## NbCl5/Si(100)-(2×1)-Cl (one Cl bonded to each dimer atom), adsorbed as the whole molecule, 0.85 per square nanometre
r2SCAN+rVV10 results
deformation energy of the surface: 0.03 eV
deformation energy of the adsorbate: 0.10 eV
interaction energy of the deformed adsorbate and surface: -0.53 eV
nonlocal dispersion term of the adsorption energy: -0.35 eV
zero-point energy change on adsorption: 0.01 eV
highest harmonic wavenumber of the adsorbate: 447 cm-1

## Si2H6 adsorbed on bare θ-TaN(0001), ending in Ta, coverage 1.12 per nm², intact
r2SCAN+rVV10 results
remark: partly dissociated, with a bond stretched by over 18%; the surface is metastable, as it has a lower form; at best metastable, as a reacted form is lower in r2SCAN+rVV10
deformation energy of the surface: 0.14 eV
deformation energy of the adsorbate: 3.62 eV
interaction energy of the deformed adsorbate and surface: -9.67 eV
nonlocal dispersion term of the adsorption energy: -0.49 eV

## clean NiSi(010) with adsorbed WOCl4, face indexed in Pnma with b the shortest axis, adsorbed as the whole molecule, 0.89 per square nanometre
r2SCAN+rVV10 results
remark: the thin slab distorts; the surface is metastable, as it has a lower form; at best metastable, as a reacted form is lower in r2SCAN+rVV10
deformation energy of the surface: 0.43 eV
deformation energy of the adsorbate: 3.14 eV
interaction energy of the deformed adsorbate and surface: -7.05 eV
nonlocal dispersion term of the adsorption energy: -0.67 eV
zero-point energy change on adsorption: 0.01 eV
highest harmonic wavenumber of the adsorbate: 782 cm-1

## SiH2(NHtBu)2 adsorbed on TiN(111), with a full layer of O in the places of the next N, adsorbed as the whole molecule, 0.68 per square nanometre
r2SCAN+rVV10 results
remark: an idealized termination; at best metastable, as a reacted form is lower in r2SCAN+rVV10; a bond of the surface opens
deformation energy of the surface: 1.50 eV
deformation energy of the adsorbate: 0.46 eV
interaction energy of the deformed adsorbate and surface: -3.47 eV
nonlocal dispersion term of the adsorption energy: -0.61 eV

## toluene adsorbed on bare Cu(111), coverage 1.14 per nm², intact
r2SCAN+rVV10 results
deformation energy of the surface: 0.03 eV
deformation energy of the adsorbate: 0.02 eV
interaction energy of the deformed adsorbate and surface: -0.96 eV
nonlocal dispersion term of the adsorption energy: -0.59 eV

## pyridine adsorbed on amorphous SiO2 with 2.1 OSiMe3 and 2.1 OH per nm², coverage 0.69 per nm², intact
r2SCAN+rVV10 results
remark: distant slab atoms move, so it may depend on the cell's size; one small patch, and a learned potential made the glass; the surface is metastable, as it has a lower form
deformation energy of the surface: 0.28 eV
deformation energy of the adsorbate: 0.01 eV
interaction energy of the deformed adsorbate and surface: -1.10 eV
nonlocal dispersion term of the adsorption energy: -0.38 eV

## AlMe3 adsorbed on bare α-Al2O3(0001), adsorbed as the whole molecule, 0.73 per square nanometre
r2SCAN+rVV10 results
remark: at best metastable, as a reacted form is lower in r2SCAN+rVV10
deformation energy of the surface: 2.24 eV
deformation energy of the adsorbate: 3.58 eV
interaction energy of the deformed adsorbate and surface: -9.78 eV
nonlocal dispersion term of the adsorption energy: -0.46 eV

## TiCl4 on GaAs(110) with OH on all top Ga sites and H on all top As sites, one per site, adsorbed as the whole molecule, 0.74 per square nanometre
r2SCAN+rVV10 results
remark: the surface is metastable, as it has a lower form; at best metastable, as a reacted form is lower in r2SCAN+rVV10
deformation energy of the surface: 0.31 eV
deformation energy of the adsorbate: 0.74 eV
interaction energy of the deformed adsorbate and surface: -2.22 eV
nonlocal dispersion term of the adsorption energy: -0.37 eV
zero-point energy change on adsorption: 0.02 eV
highest harmonic wavenumber of the adsorbate: 438 cm-1

## BMe3 adsorbed on fluorinated monoclinic HfO2(-111), with 18.3 F per nm², adsorbed as the whole molecule, 0.76 per square nanometre
r2SCAN+rVV10 results
remark: the surface is metastable, as it has a lower form
deformation energy of the surface: 0.01 eV
deformation energy of the adsorbate: 0.03 eV
interaction energy of the deformed adsorbate and surface: -0.47 eV
nonlocal dispersion term of the adsorption energy: -0.31 eV

## Co(CO)3(NO) adsorbed on bare NiAl(110), coverage 1.08 per nm², intact
r2SCAN+rVV10 results
deformation energy of the surface: 0.54 eV
deformation energy of the adsorbate: 3.91 eV
interaction energy of the deformed adsorbate and surface: -6.86 eV
nonlocal dispersion term of the adsorption energy: -0.57 eV

## H2O/hydroxylated wz-ZnO(0001) with a bridging OH coverage of 5.6 nm⁻², adsorbed as the whole molecule, 0.92 per square nanometre
r2SCAN+rVV10 results
remark: the slab has an unscreened polarization field; a bond of the surface opens
deformation energy of the surface: 0.77 eV
deformation energy of the adsorbate: 0.10 eV
interaction energy of the deformed adsorbate and surface: -2.03 eV
nonlocal dispersion term of the adsorption energy: -0.09 eV
zero-point energy change on adsorption: 0.12 eV
highest harmonic wavenumber of the adsorbate: 3131 cm-1

## adsorbed H2O on bare Ni(100), adsorbed as the whole molecule, 1.04 per square nanometre
r2SCAN+rVV10 results
deformation energy of the surface: 0.09 eV
deformation energy of the adsorbate: 0.03 eV
interaction energy of the deformed adsorbate and surface: -0.90 eV
nonlocal dispersion term of the adsorption energy: -0.16 eV
zero-point energy change on adsorption: 0.08 eV
highest harmonic wavenumber of the adsorbate: 3759 cm-1

## HfCl4 adsorbed on Ge(100)-(2×1), with one H on each dimer atom, coverage 0.78 per nm², intact
r2SCAN+rVV10 results
deformation energy of the surface: 0.03 eV
deformation energy of the adsorbate: 0.13 eV
interaction energy of the deformed adsorbate and surface: -0.72 eV
nonlocal dispersion term of the adsorption energy: -0.40 eV
zero-point energy change on adsorption: 0.01 eV
highest harmonic wavenumber of the adsorbate: 385 cm-1

## adsorbed CF2 on bare Ru(0001), adsorbed as the whole molecule, 0.99 per square nanometre
r2SCAN+rVV10 results
deformation energy of the surface: 0.13 eV
deformation energy of the adsorbate: 0.28 eV
interaction energy of the deformed adsorbate and surface: -3.31 eV
nonlocal dispersion term of the adsorption energy: -0.25 eV
zero-point energy change on adsorption: 0.05 eV
highest harmonic wavenumber of the adsorbate: 1054 cm-1

## iPrOH adsorbed on Si0.5Ge0.5(100), with OH on each dimer's Si and H on its Ge, on alternate sides of the row, coverage 0.82 per nm², intact
r2SCAN+rVV10 results
remark: one random arrangement of the alloy
deformation energy of the surface: 0.05 eV
deformation energy of the adsorbate: 0.02 eV
interaction energy of the deformed adsorbate and surface: -0.86 eV
nonlocal dispersion term of the adsorption energy: -0.21 eV

## CF2 on freestanding 1L-WSe2, adsorbed as the whole molecule, 0.66 per square nanometre
r2SCAN+rVV10 results
deformation energy of the surface: 0.00 eV
deformation energy of the adsorbate: 0.00 eV
interaction energy of the deformed adsorbate and surface: -0.19 eV
nonlocal dispersion term of the adsorption energy: -0.12 eV
zero-point energy change on adsorption: 0.02 eV
highest harmonic wavenumber of the adsorbate: 1185 cm-1

## Mo(NMe2)4 adsorbed on hydroxylated anatase TiO2(001), with 4.7 terminal OH per nm², adsorbed as the whole molecule, 0.78 per square nanometre
r2SCAN+rVV10 results
remark: the gap nearly closes, so it's sensitive to the cell and method; the real surface's reconstruction is left out
deformation energy of the surface: 2.02 eV
deformation energy of the adsorbate: 2.11 eV
interaction energy of the deformed adsorbate and surface: -5.55 eV
nonlocal dispersion term of the adsorption energy: -1.13 eV

## Br-adsorbed freestanding monolayer MoS2, coverage of 0.72 nm⁻²
r2SCAN+rVV10 results
deformation energy of the surface: 0.01 eV
interaction energy of the deformed adsorbate and surface: -0.73 eV
nonlocal dispersion term of the adsorption energy: -0.15 eV
zero-point energy change on adsorption: 0.01 eV

## Pt(MeCp)Me3 adsorbed on fluorinated monoclinic ZrO2(-111), with 18.0 F per nm², adsorbed as the whole molecule, 0.75 per square nanometre
r2SCAN+rVV10 results
remark: the surface is metastable, as it has a lower form; a bond of the surface opens
deformation energy of the surface: 0.25 eV
deformation energy of the adsorbate: 0.04 eV
interaction energy of the deformed adsorbate and surface: -1.05 eV
nonlocal dispersion term of the adsorption energy: -0.52 eV

## MeSO3H adsorbed on Mo(110), with half a layer of O in threefold hollows (2×1), coverage 0.89 per nm², intact
r2SCAN+rVV10 results
remark: at best metastable, as a reacted form is lower in r2SCAN+rVV10
deformation energy of the surface: 0.19 eV
deformation energy of the adsorbate: 0.36 eV
interaction energy of the deformed adsorbate and surface: -1.82 eV
nonlocal dispersion term of the adsorption energy: -0.38 eV

## adsorbed SiF4 on clean CoSi2(111) with a Si–Co–Si triple layer as the outermost layer, adsorbed as the whole molecule, 0.91 per square nanometre
r2SCAN+rVV10 results
remark: at best metastable, as a reacted form is lower in r2SCAN+rVV10
deformation energy of the surface: 0.00 eV
deformation energy of the adsorbate: 0.00 eV
interaction energy of the deformed adsorbate and surface: -0.25 eV
nonlocal dispersion term of the adsorption energy: -0.17 eV
zero-point energy change on adsorption: 0.01 eV
highest harmonic wavenumber of the adsorbate: 1021 cm-1

## Hf(OEt)4 adsorbed on bare β-Mo2N(001), coverage 0.69 per nm², intact
r2SCAN+rVV10 results
remark: the surface is metastable, as it has a lower form
deformation energy of the surface: 0.52 eV
deformation energy of the adsorbate: 3.05 eV
interaction energy of the deformed adsorbate and surface: -8.14 eV
nonlocal dispersion term of the adsorption energy: -1.34 eV